When the band of the Si-O stretch of OH bonded to Si (mixed with the motion of the slab's own bonds; the higher in wavenumber of 2 such; 2 modes per cell) at the reacting site before the step O-HfCl3* + glycol → O-HfCl2(OCH2CH2OH)* + HCl (earlier: HfCl4 binds at O-H and loses Cl as HCl) on α-cristobalite SiO2(101) with 4.9 single silanols per nm² (1.6 nm² cell) is calculated with r²SCAN+rVV10 (remark: such values missed their lab check in r2SCAN+rVV10), the harmonic frequency ω of the band's lowest-frequency mode is 967 cm-1, the maximum harmonic wavenumber among the band's modes is 990 cm-1, the harmonic infrared absorption frequency for surface-normal polarisation is 974 cm-1 and the harmonic wavenumber ν̃ probed by an in-plane electric field is 985 cm-1.
When the band of the rock of NH2 bonded to Si (2 modes per cell) at the reacting site after the step N-H* + Mo(NtBu)2(NMe2)2 → N-Mo(NtBu)2(NMe2)* + HNMe2 on β-Si$_3$N$_4$(0001) (NH$_2$: 6.0 nm⁻², NH: 6.0 nm⁻²) (simulation cell of 1.5 nm²) is calculated with r²SCAN+rVV10 (remark: such values missed their lab check in r2SCAN+rVV10; the product may have lower forms), the harmonic frequency ω of the band's lowest-frequency mode is 899 cm-1 and the maximum harmonic wavenumber among the band's modes is 923 cm-1.
When the band of the antisymmetric deformation of CH3 bonded to Si (mixed with the umbrella of CH3 bonded to N; 6 modes per cell) at the reacting site after the step SiMe3(NMe2) → SiMe3* + NMe2* on bare β-Ga2O3(010) (1.4 nm² cell) is calculated with r²SCAN+rVV10 (remark: such values missed their lab check in r2SCAN+rVV10; the product may have lower forms), the harmonic frequency ω of the band's lowest-frequency mode is 1423 cm-1 and the maximum harmonic wavenumber among the band's modes is 1471 cm-1.
We ran r²SCAN+rVV10 on the band of the bend of GeH bonded to three Ge (2 modes per cell) at the reacting site after the step AsH3(g) → AsH2* + H* (at the two atoms of one dimer (bare Ge and bare Ge)) on clean Si(001)-2×1, with its top two layers of Ge (2.4 nm² cell) (remark: the product may have lower forms) and found that its harmonic frequency ω of the band's lowest-frequency mode is 549 cm-1 and its maximum harmonic wavenumber among the band's modes is 561 cm-1.
We ran r²SCAN+rVV10 on the band of the antisymmetric deformation of CH3 bonded to two Zn (2 modes per cell) at the reacting site after the step AlMe2* → AlMe* + Me* (earlier: AlMe3 monomer dissociates at its bond to Me) on uncovered amorphous InGaZnO$_4$ (simulation cell of 1.2 nm²) (remark: such values missed their lab check in r2SCAN+rVV10; one small patch, and a learned potential made the glass; the product may have lower forms) and found that its harmonic frequency ω of the band's lowest-frequency mode is 1431 cm-1 and its maximum harmonic wavenumber among the band's modes is 1444 cm-1.
When the band of the rock of CH3 bonded to three Rh (2 modes per cell) at the reacting site after the step InMe3 → InMe2* + Me* on bare Rh(111) (1.0 nm² cell) is calculated with r²SCAN+rVV10 (remark: such values missed their lab check in r2SCAN+rVV10; the product may have lower forms), the harmonic frequency ω of the band's lowest-frequency mode is 459 cm-1 and the maximum harmonic wavenumber among the band's modes is 466 cm-1.
We ran r²SCAN+rVV10 on the band of the torsion of CH3 bonded to N (mixed with the skeletal bend at Hf bonded to two Ge and three N; 4 modes per cell) at the reacting site after the step Hf(NMe2)4 → Hf(NMe2)3* + NMe2* on p(2×2) asymmetric-dimer phase of bare Ge(100) (simulation cell of 1.3 nm²) (remark: the product may have lower forms) and found that its harmonic frequency ω of the band's lowest-frequency mode is 303 cm-1 and its maximum harmonic wavenumber among the band's modes is 340 cm-1.